Calculated properties

When the reaction O-H* + WF6 → O-WF5* + HF (first ligand exchange) on α-quartz SiO2(10-10) at a vicinal silanol density of 7.6 nm⁻² (1.31 nm² cell) is calculated with transition-state theory on r2SCAN+rVV10 (remark: this method missed its lab check on barriers), the base-10 logarithm of the rate constant (s⁻¹) at 300 °C, with the adsorbed state as the initial state is 6.9 and the base-10 logarithm of the rate constant (s⁻¹) at 400 °C, with the adsorbed state as the initial state is 7.5.